Calculated properties

## the gas-phase dissociative electron attachment e⁻ + InHEt2 → InEt2 + H⁻
r2SCAN-D4//ωB97X-D3(BJ) results
remark: not checked against measurements
reaction threshold energy from thermochemistry at 0 K: 2.16 eV

## CF3⁺ formation from gas-phase CF3I (e⁻ + CF3I → CF3⁺ + I + 2e⁻)
r2SCAN-D4//ωB97X-D3(BJ) results
reaction threshold energy from thermochemistry at 0 K: 11.30 eV

## gas-phase dissociative ionization e⁻ + PGMEA → CH3OCH2CH(CH3)OCO⁺ (as loosely held pieces) + CH3 + 2 e⁻, parent molecule: 1-methoxy-2-propyl acetate
B2GP-PLYP-D3(BJ)//ωB97X-D3(BJ) results
remark: this method's mean absolute error is over its lab check's limit
reaction threshold energy from thermochemistry at 0 K: 9.70 eV

## HfClBr2 + Cl⁺ + 2e⁻ channel in the electron ionization of gas-phase HfCl2Br2
ωB97M-V//ωB97X-D3(BJ) results
remark: not checked against measurements
reaction threshold energy from thermochemistry at 0 K: 18.20 eV

## RuH(PF3)4⁺ formation from gas-phase RuH2(PF3)4 (e⁻ + RuH2(PF3)4 → RuH(PF3)4⁺ + H + 2e⁻)
B2GP-PLYP-D3(BJ)//ωB97X-D3(BJ) results
remark: not checked against measurements
reaction threshold energy from thermochemistry at 0 K: 10.47 eV

## dissociative (e,2e) ionization of gas-phase SbBr2(NH2) to NH2⁺ and neutral SbBr2
CCSD(T)//ωB97X-D3(BJ) results
remark: not checked against measurements
reaction threshold energy from thermochemistry at 0 K: 13.94 eV

## dissociative attachment of an electron to an isolated Rh(NH2) molecule yielding NH2⁻ and atomic Rh
ωB97M-V//ωB97X-D3(BJ) results
remark: not checked against measurements; a ground state's spin is unsure; an atom's spin-orbit lowering may be too small
reaction threshold energy from thermochemistry at 0 K: 2.07 eV

## gas-phase DEA channel Ti(NH2) + e⁻ → Ti⁻ + NH2
B2GP-PLYP-D3(BJ)//ωB97X-D3(BJ) results
remark: not checked against measurements
reaction threshold energy from thermochemistry at 0 K: 3.34 eV

## the gas-phase dissociative ionization e⁻ + TeHPh → TeH⁺ + Ph + 2 e⁻
B2GP-PLYP-D3(BJ)//ωB97X-D3(BJ) results
remark: not checked against measurements
reaction threshold energy from thermochemistry at 0 K: 11.71 eV

## gas-phase dissociative ionization e⁻ + HiPr-fmd → (CH3)2CHNHCHNC(CH3)2⁺ + H + 2 e⁻, parent molecule: N,N'-diisopropylformamidine
PBE0-D3(BJ)//ωB97X-D3(BJ) results
reaction threshold energy from thermochemistry at 0 K: 8.67 eV

## the gas-phase dissociative electron attachment e⁻ + SO2Br2 → SOBr2 + O⁻
ωB97M-V//ωB97X-D3(BJ) results
remark: not checked against measurements
reaction threshold energy from thermochemistry at 0 K: 2.46 eV

## gas-phase dissociative ionization e⁻ + YCl2(NEtMe) → YCl2 + NEtMe⁺ (rearranged) + 2 e⁻
B2GP-PLYP-D3(BJ)//ωB97X-D3(BJ) results
remark: not checked against measurements
reaction threshold energy from thermochemistry at 0 K: 8.96 eV

## gas-phase dissociative ionization e⁻ + SnCp2 → SnCp + Cp⁺ + 2 e⁻
PBE0-D3(BJ)//ωB97X-D3(BJ) results
remark: not checked against measurements
reaction threshold energy from thermochemistry at 0 K: 10.95 eV

## gas-phase dissociative ionization e⁻ + tmeda → (CH3)2NCHCH2N(CH3)2 + H⁺ + 2 e⁻, parent molecule: tetramethylethylenediamine
CCSD(T)//ωB97X-D3(BJ) results
reaction threshold energy from thermochemistry at 0 K: 17.41 eV

## Si(NCO) + Cl⁺ + 2e⁻ channel in the electron ionization of gas-phase SiCl(NCO)
B2GP-PLYP-D3(BJ)//ωB97X-D3(BJ) results
remark: not checked against measurements
reaction threshold energy from thermochemistry at 0 K: 17.27 eV

## gas-phase dissociative ionization e⁻ + Ru(dmae)2 → Ru(dmae) + dmae⁺ (rearranged) + 2 e⁻, dmae: 2-dimethylaminoethoxo
ωB97M-V//ωB97X-D3(BJ) results
remark: not checked against measurements; a ground state's spin is unsure
reaction threshold energy from thermochemistry at 0 K: 9.98 eV